First-principles data

InGaZnO4 in a low-density amorphous state at 5.24 g/cm³, O atom (neighbours Ga at 1.90 Å (which has 4 O), Ga at 1.95 Å (4 O), Zn at 2.11 Å (4 O), In at 2.27 Å (6 O)), undefected host, quenched structure no. 6, broadening width 1 eV, energies corrected to reproduce the experimental peak in ZnO by r2SCAN with a full core hole (remark: such values missed their lab check; a learned potential made the glass) → onset energy of the oxygen K-edge NEXAFS spectrum at the 0.25 Mb level 532.85 eV, centroid energy of the O K-edge absorption spectrum between 528 and 548 eV 538.29 eV, location of the 1st of 2 maxima in the O K-edge absorption cross-section 534.4 eV, O K-edge NEXAFS peak energy (2nd peak out of 2) 536.5 eV